First-principles data

transition-state theory on r²SCAN+rVV10 predicts that HfCl4 adsorbed on a full inhibitor layer of butylamine (bound by BuNH2 + OH* → C4H10N* + H2O; 4.2 per nm²) on amorphous HfO2 with 6.7 OH per 100 Å² of surface (1.19 nm² periodic slab, gas held at 10 Pa) (remark: not checked against measurements; it binds more strongly between the inhibitors; one patch of a glass that a learned potential made; rates may be too high at low temperature; with estimated vibrations) has a log₁₀ of the equilibrium fractional surface coverage of the undissociated molecule at 250 °C, reactions excluded of -6.7. transition-state theory on optB88-vdW//r²SCAN+rVV10 predicts that dicarbonyl(cyclopentadienyl)cobalt adsorbed on a full inhibitor layer of (dimethylamino)trimethylsilane (bound by SiMe3(NMe2) + H* → SiC3H9* + C2H7N; 2.8 per nm²), less one molecule per cell, on amorphous SiO2 with 4.1 OH per 100 Å² of surface (1.45 nm² periodic slab, gas held at 10 Pa) (remark: not checked against measurements; one patch of a glass that a learned potential made; the slab has a lower form; with estimated vibrations) has a log₁₀ of the equilibrium fractional surface coverage of the undissociated molecule at 250 °C, reactions excluded of -6.0. transition-state theory on rev-vdW-DF2//r²SCAN+rVV10 gives bis(ethylcyclopentadienyl)ruthenium adsorbed on a full inhibitor layer of p-toluidine (bound by toluidine → C7H8N* + ½ H2; 5.6 per nm²) on pristine (100) surface of TiN (1.78 nm² periodic slab, gas held at 10 Pa) (remark: not checked against measurements; with estimated vibrations) a log₁₀ of the equilibrium fractional surface coverage of the undissociated molecule at 250 °C, reactions excluded of -10.3. transition-state theory on optB88-vdW//r²SCAN+rVV10 predicts that bis(ethylcyclopentadienyl)ruthenium adsorbed on a full inhibitor layer of 1,3-diisopropylimidazol-2-ylidene (bound by IiPr → IiPr*; 1.3 per nm²) on bare Cu(111) (1.48 nm² cell, gas at 10 Pa) (remark: not checked against measurements; with estimated vibrations) has a log₁₀ of the equilibrium fractional surface coverage of the undissociated molecule at 250 °C, reactions excluded of -5.7. transition-state theory on r²SCAN+rVV10 gives tetrakis(ethylmethylamido)hafnium adsorbed on a full inhibitor layer of pyridine (bound by pyridine → pyridine*; 2.5 per nm²) on bare Ru(0001) (1.57 nm² cell, gas at 10 Pa) (remark: not checked against measurements; with estimated vibrations) a log₁₀ of the equilibrium fractional surface coverage of the undissociated molecule at 250 °C, reactions excluded of -7.2. transition-state theory on r²SCAN+rVV10 predicts that tris(tert-butoxy)(hydroxy)silane adsorbed on a full inhibitor layer of (dimethylamino)trimethylsilane (bound by SiMe3(NMe2) → SiC5H14N* + ½ H2; 2.0 per nm²), less one molecule per cell, on clean (110) facet of W (1.48 nm² periodic slab, gas held at 10 Pa) (remark: not checked against measurements; with estimated vibrations) has a log₁₀ of the equilibrium fractional surface coverage of the undissociated molecule at 250 °C, reactions excluded of -2.9. transition-state theory on r²SCAN+rVV10 gives tricarbonyl(trimethylenemethane)ruthenium adsorbed on a full inhibitor layer of 1,2-ethanedithiol (bound by ethanedithiol + NH2* → C2H5S2* + NH3; 3.4 per nm²) on amorphous Si3N4 with surface densities of 4.3 NH2 and 4.3 NH per nm² (1.16 nm² periodic slab, gas held at 10 Pa) (remark: not checked against measurements; one patch of a glass that a learned potential made; the reference layer relaxed to a lower form; the slab has a lower form; with estimated vibrations) a log₁₀ of the equilibrium fractional surface coverage of the undissociated molecule at 250 °C, reactions excluded of -9.4.